Computed values

PBEsol gives a freestanding sheet of Mo4Se4Te3S (remark: doubtful: it includes the strain energy of another functional's geometry) an enthalpy of mixing from the two-dimensional end members MoSeTe and MoSeS of the same structure type of 17.66 meV/atom.